Calculated properties

CuCrS2 in R3m, neutral Cu-on-Cr antisite, 28-atom cell / DFT-LDA (remark: doubtful: the moment doesn't fit the electron count, so bands are partly filled on this k-mesh) / total spin moment m_s of the cell: 16.14 μ_B / largest local magnetic moment (spin contribution): 2.720 μ_B